With B3LYP-D4/C-PCM, we obtain for the intermediate in the aqueous cleavage of the Si-Si bond of SiH-Si at a corner of a ten-atom cage cut from silicon and capped with H, as on a (111) face (a cluster model of silicon) by HF2⁻ (3 further explicit waters, etchant at 1 mol/L, associative path; at this point: adduct) a Si–Si(leaving group) distance of 2.349 Å, a new Si–F bond length of 1.905 Å and an angle of the new bond relative to the bond to the leaving group of 90 deg.

Calculations on the substitution of H$_2$O in [Ni(H$_2$O)$_6$]²⁺ by Br⁻ to give [NiBr(H$_2$O)$_5$]⁺ in water with ωB97M-V/SMD//B3LYP-D4 with 12 explicit outer waters (remark: this method missed its lab check; the method's mean absolute error on like measurements is 1.8 log units) yield a base-10 logarithm of the binding constant K at 25 °C of -0.3 and a standard Gibbs free energy of reaction at 25 °C of 1.5 kJ/mol.

With r²SCAN-D4//ωB97X-D3(BJ), we obtain for the SiH$_3$O⁻ + HfCl$_3$ fragmentation channel in DEA to gaseous HfCl$_3$(OSiH$_3$) (remark: not checked against measurements) a thermodynamic threshold (T = 0 K) of 2.84 eV.

Calculations on Ti-site-substituted BaTiO$_3$ in the perovskite structure (1 Hf per 8 f.u.) (unstressed R3m cell, pseudocubic setting a ≤ b ≤ c, monodomain, constant strain, 0 K) with r²SCAN+rVV10 with PBEsol's Born charges and ε∞ (remark: this method missed its lab check; the cell is polar, so this may be a frozen ferroelectric's response) yield a mean static relative permittivity of 40.6, an ε$_a$(0) of 40.6, a static permittivity ε$_b$ of 40.6 and a static permittivity parallel to the c axis of 40.6.

Calculations on the loss of one H atom from adsorbed CH$_3$CH(CH$_2$)CH$_3$ to the Al/Ni-terminated NiAl(110) surface, leaving CH$_3$CH(CH)CH$_3$* and H* with harmonic transition-state theory on r²SCAN+rVV10//rev-vdW-DF2 (remark: the same calculation in rev-vdW-DF2 missed its lab check on barriers) yield a log10(k$_f$/s⁻¹) at 200 °C of 6.9, a log10(k$_f$/s⁻¹) at 300 °C of 7.9, a log10(k$_f$/s⁻¹) at 400 °C of 8.7 and a log10 of the reverse rate coefficient in s⁻¹ per surface site at 300 °C, for unit coverages of the reacting species of 8.5.

Calculations on the point defect Cl$_{\mathrm{i}}$ in cubic AlSc (space group Pm$\bar{3}$m) with RPBE (remark: not checked against measurements) yield a formation energy relative to the most stable Cl site in the extreme Sc-rich limit, where a native defect has zero formation energy of 1.53 eV, a formation energy relative to the most stable Cl site in the extreme Al-rich limit, where a native defect has zero formation energy of 0.84 eV and a defect formation energy relative to the lowest-energy Cl site, with chemical potentials halfway between their extremes of 1.11 eV.

With HSE06 on r²SCAN+rVV10 geometries, we obtain for the WSe$_2$/H-WSTe heterobilayer (AbA CbC stacking, Janus layer S–W–Te, all listed bottom to top) (atomic planes listed from the bottom, A/B/C for anions, layers strained to share one in-plane unit cell) (remark: not checked against measurements) an E$_{VBM}$(Γ) − E$_{vac}$ (top side) of -3.931 eV, a layer 1 character of the valence-band maximum (bottom layer = 1) of 62 %, a layer 2 character of the valence-band maximum (bottom layer = 1) of 38 %, a CBM at 0.56 of Γ→K vs. vacuum (top surface) of -2.851 eV, a CBM weight on layer 1 from the bottom of 2 % and a CBM weight on layer 2 from the bottom of 98 %.

With HSE06 ΔSCF on r²SCAN+rVV10 geometries, we obtain for a Zr atom (in C9H17N2Zr; bonded to 2 N and 5 C, and to O of the surface) of reacted ZrCp(NMe2)3 (split into C9H17N2Zr (on O) and C2H6N (on Si)) on surface of dried amorphous SiO$_2$, with exposed Si atoms under strain and 1.4 free OH per square nanometre (surface concentration Γ = 0.69 nm⁻²) (remark: not checked against measurements; one small patch, and a learned potential made the glass; the surface is metastable, as it has a lower form; other products may be lower; less sure for a transition metal in a compound) a core-level Zr 3d5/2 binding-energy shift (relative to Zr bonded to 3 N and 5 C in gaseous ZrCp(NMe2)3) of 0.59 eV.

With PBEsol + Landauer transport, we obtain for the Si-terminated fluorite NiSi2(111) / 7 atomic planes of Ti-terminated rock-salt TiN(111) / Si-terminated fluorite NiSi2(111) junction (bottom-up layer order, 7:12:7 surface meshes in the common cell, largest strain 1.9%, in-plane misorientation of close-packed rows 11° between layers 1 and 2 and 11° between layers 2 and 3, twinned electrodes) (remark: the same calculation in r2SCAN missed its lab check on sharp joins of pure metals; an idealized interface) a RA product of 7.36 fΩ m², an electron reflection coefficient R (mean) of 81.5 % and a Landauer–Büttiker conductance per unit area of 0.1107 ×10¹⁵ S/m².

With LC-ωPBE-D3(BJ)/SMD//B3LYP-D4, we obtain for the breaking of the Ge-Si bond in a cluster model of SiGe, Ge(SiH$_3$)(OH)$_2$-SiH$_3$, on reaction with HF$_2$⁻ in the aqueous phase (1 further explicit water, etchant at 1 mol/L, associative path) (remark: this method missed its lab check; no saddle was found, so a constrained structure stands in for it; with so few waters the separated reactants lie too high, so the etchant seems too reactive) a G$_{rel}$(TS2) at 25 °C (Ge–Si bond rupture, isolated reactants = 0) of 149.9 kJ/mol.

With HSE06 hybrid DFT, we obtain for Ge_Mo in free-standing monolayer 2H-MoTe$_2$ (remark: not checked against measurements) a formation energy when neutral (from diamond-structure Ge and bcc Mo) of 3.45 eV.

With optB88-vdW//r²SCAN+rVV10, we obtain for the reaction O-H* + HfCl4 → O-HfCl3* + HCl at a full inhibitor layer of (dimethylamino)trimethylsilane (bound by SiMe3(NMe2) + H* → SiC3H9* + C2H7N; 2.8 per nm²), less one molecule per cell, on Cu2O(100) with 5.6 bridging OH per nm² (a model of copper's native oxide) (1.43 nm² cell) (remark: not checked against measurements) a transition-state energy relative to the separated reactants of -0.47 eV, an energy barrier with respect to the adsorbed state of 1.11 eV, an E$_{TS}$(inhibited) − E$_{TS}$(uninhibited), each at its best site of 0.21 eV, an energy of the adsorbed products relative to the separated reactants of -0.62 eV and a reaction energy from the separated reactants to the separated products of -0.46 eV.